r²SCAN run on NaInGe (space group F-43m) finished: Re εr at 633 nm wavelength = 9.4, imaginary dielectric function ε2(633 nm) = 14
r²SCAN run on EuRh2Ge2 (space group I4/mmm) finished: Re εr at 633 nm wavelength = 0.22, imaginary dielectric function ε2(633 nm) = 16